First-principles data

* clean RuAl(110), C atom (bonded to H and 2 C, and to Ru of the surface; one of 2 alike) of intact adsorbed RuCp2, coverage 1.00 per nm²: r²SCAN ΔSCF on r²SCAN+rVV10 geometries (remark: not checked against measurements; partly dissociated, with a bond stretched by over 18%; at best metastable, as a reacted form is lower) core-level C 1s binding-energy shift (relative to C bonded to H, 2 C and Ru in gaseous RuCp2, after adding the adsorbate-free surface's work function) -1.46 eV, initial-state part of the C 1s shift (relative to C bonded to H, 2 C and Ru in gaseous RuCp2, after adding the adsorbate-free surface's work function) 1.17 eV, final-state (screening) part of the C 1s shift (relative to C bonded to H, 2 C and Ru in gaseous RuCp2, after adding the adsorbate-free surface's work function) -2.63 eV
* o-phase Hf0.5Zr0.5O2 MIM stack with TiN(111) as both electrodes, Zr atom (bonded to 4 O at 2.08 to 2.35 Å and 1 Ti at 3.72 Å; 1.9 Å from the defect's centre; 2.8 Å into the orthorhombic Hf0.5Zr0.5O2 from the electrode's outer plane that the polarization points towards) at an O vacancy (4.4 Å into the orthorhombic Hf0.5Zr0.5O2 from the electrode's outer plane that the polarization points towards) in a stack: r²SCAN ΔSCF (remark: atoms' shifts narrowly missed their lab check; one small model of the interface; the stack's own moments are left out; a final state screened by an electron from the metal, up to 1 eV under the poorly screened one; the oxide's binding energies are probably too high) difference of the Zr 3d binding energy from that of gaseous ZrF4 (the solid's counted from the Fermi level, and the gas's from the vacuum level) -10.51 eV
* β-Si3N4(0001) (NH2: 6.0 nm⁻², NH: 6.0 nm⁻²), band of the scissor of NH2 bonded to Hf and N (mixed with the scissor of NH2 bonded to Hf and Si; one mode per cell) at the reacting site after the step N-HfCl3* + N2H4 → N-HfCl2(NHNH2)* + HCl (earlier: HfCl4 binds at N-H and loses Cl as HCl), 1.5 nm² cell: PBEsol (remark: not checked against measurements; the product may have lower forms; rough, from few k-points) infrared intensity (per cell, summed over both in-plane directions) 16 km/mol
* O vacancy close to the SiO2/Al0.25Ga0.75N interface for the two polar orientations of Al0.25Ga0.75N, 4.7 Å into the amorphous SiO2 from interface 2, the N face, (000-1), of Al0.25Ga0.75N against SiO2, at a site bonded to 2 Si: HISS (remark: one site in one model; a metastable level in HSE06; its rebonding leaves an atom further out short of a bond; the same calculation in HSE06 missed its lab check) transition level above valence band of Al0.25Ga0.75N (+2/+1) 2.73 eV, transition level above valence band of Al0.25Ga0.75N (+1/0) 1.04 eV
* wurtzite GaN (P63mc), Ca on Ga's site next to In on Ga's site, charge +1, spin 1, about Cs symmetry, nucleus: N with 4 Ga at 1.93 to 1.95 Å, 2.89 Å from the atom with the most spin, mean of 2 alike: HSE06 principal ¹⁴N hyperfine value (smallest in size) 0.07 MHz, principal ¹⁴N hyperfine value (middle in size) 0.09 MHz, principal ¹⁴N hyperfine value (largest in size) 5.75 MHz, core-polarization part of the isotropic ¹⁴N hyperfine coupling -1.87 MHz
* amorphous HfO2 on amorphous InGa3Zn2O8, Ga atom (bonded to 3 O at 1.80 to 1.95 Å and 1 N at 1.92 Å; bonded to the added N; 1.9 Å into the amorphous InGa3Zn2O8 from the interface) at an O vacancy with 2 N in place of 2 O beside it (charge +6; 0.5 Å into the amorphous InGa3Zn2O8 from the interface) in a stack: r²SCAN ΔSCF on HSE06 geometries (remark: atoms' shifts narrowly missed their lab check; one small model of the interface; includes a wider rearrangement of the stack; an unsure alignment; atoms move off their sites; the defect has rebonded away from its first site) core-level Ga 2p binding-energy shift (relative to the mean line inside the amorphous InGa3Zn2O8 without the defect) 0.55 eV
* C (No. 227), nitrogen–beryllium complex (N_C–Be_C), charge 0, spin 1/2, about Cs symmetry, nucleus: C with 4 C at 1.53 to 1.55 Å, 4.01 Å from the atom with the most spin, mean of 2 alike: r²SCAN on HSE06 geometries (remark: in a test radical the isotropic part was over 25% off the all-electron value) isotropic ¹³C hyperfine coupling a 7.85 MHz, axial ¹³C hyperfine coupling b (A∥ = a + 2b) 3.55 MHz
* amorphous gallium zinc oxide with an atomic Ga:Zn ratio of 1:1, Ga atom (with a share of the trapped electrons; neighbours O at 1.86, 1.91 and 1.93 Å; nearest metal Zn at 2.43 Å; 1.45 Å from the defect) at an O vacancy (charge 0; the missing O was bonded to 1 Ga and 2 Zn; nearest metals Ga at 1.4 Å, Zn at 1.5 Å, Zn at 1.8 Å, Ga at 3.3 Å and Ga at 3.4 Å): HSE06 ΔSCF on r²SCAN geometries (remark: not checked against measurements; a learned potential made the glass) core-level Ga 2p binding-energy shift (relative to its element's mean in the defect-free film) -0.02 eV